Simulation summary

Formula	Symmetry	Case	Functional	Remark	ΔHf [eV atom⁻¹]	experiment
O6Sc3Y	R3, no. 146	-	r2SCAN+rVV10	-	-3.89	-
δ′-niobium nitride	-	-	PET-OMAD-S (machine-learned potential)	-	-1.34	NbN (phase not stated): formation enthalpy -1.28 eV/atom (298 K)
HfO8SnTi2	P3m1, no. 156	-	DFT (PBE)	-	-2.62	-
rutile hafnium oxide	-	-	revPBE	-	-3.37	HfO2 (monoclinic, P21/c): formation enthalpy -1144 kJ/mol
ordered Sb2SeS0.5Te1.5	Cm, no. 8	-	PET-OMat-S (machine-learned potential)	-	0.04	-
YSc4N5	I4/m	-	SevenNet-0 (machine-learned potential)	-	-1.89	-
ordered YbSe0.75S0.25	Pm-3m, no. 221	-	PET-OMat-S (machine-learned potential)	-	-1.69	-
Al5Mn2	P4/mbm, no. 127	-	DFT (PBEsol)	doubtful: it includes the strain energy of another functional's geometry	-0.18	-
Cd2Ni3Sn2	C2/m, no. 12	-	DFT (PBE)	-	-0.07	-
IrPdSi2	Pmn21	-	r2SCAN+rVV10	doubtful: it includes the strain energy of another functional's geometry	-0.67	-
N4NbTi3	I4/mmm, no. 139	-	optB88-vdW	doubtful: it includes the strain energy of another functional's geometry	-1.77	-
TiSnGe4O12	C2	-	revTPSS	-	-1.87	-
AlGaN3Y	Cm, no. 8	-	DFT (PBE)	-	-1.10	-
Ge2SiTe2Zn	R3m, no. 160	sheet, 1 ML	DFT-LDA	doubtful: it includes the strain energy of another functional's geometry	0.12	-
As5O12Sb3	P1, no. 1	-	PBE+D3	doubtful: it includes the strain energy of another functional's geometry	-1.27	-
paraelectric lithium niobate	R-3c, no. 167	-	WC	-	-2.75	LiNbO3 (R3c): formation enthalpy -1338 kJ/mol